DFT results

- cuprite copper(I) oxide, uniaxial [001] strain of +1.5%, laterally clamped: DFT (PBE) strain energy 0.345 meV atom⁻¹, tension-positive uniaxial stress 1.808 GPa
- TiO2 (P3221), -0.8% biaxial strain in the (0001) plane: GFN1-xTB (tight binding) strain energy 0.406 meV atom⁻¹, direction-averaged in-plane stress σ$_{ip}$ (positive for tension) -0.483 GPa
- Ga$_{4}$ZnNi (C2/m, No. 12), -0.75% equibiaxial strain in (001): DFT (PBEsol) (remark: doubtful) strain energy 0.865 meV atom⁻¹
- ErLaPAs (R3m, No. 160), uniaxial [0001] strain of +1.5%, laterally clamped: SevenNet-0 (machine-learned potential) strain energy 1.982 meV atom⁻¹, tension-positive uniaxial stress 1.623 GPa
- RhCu3Al8 (C2), +1.2% biaxial strain in the (001) plane: MACE-MPA-0 (machine-learned potential) strain energy 2.226 meV atom⁻¹, direction-averaged in-plane stress σ$_{ip}$ (positive for tension) 1.943 GPa
- NbBiLi$_{2}$O$_{6}$ (R3, No. 146), +1% equibiaxial strain in (10$\bar{1}$0): MACE-MPA-0+D3(BJ) (machine-learned potential) strain energy 1.521 meV atom⁻¹, direction-averaged in-plane stress σ$_{ip}$ (positive for tension) 2.127 GPa
- FeMnMo$_{4}$B$_{4}$ (P4/m, No. 83), +1% equibiaxial strain in (001): SevenNet-0 (machine-learned potential) strain energy 1.746 meV atom⁻¹, direction-averaged in-plane stress σ$_{ip}$ (positive for tension) 2.775 GPa
- GaCu$_{2}$Ag$_{3}$Ni$_{2}$ (Pmmm, No. 47), -3% equibiaxial strain in (001): DFT-LDA (remark: doubtful: it includes the strain energy of another functional's geometry) strain energy -10.89 meV atom⁻¹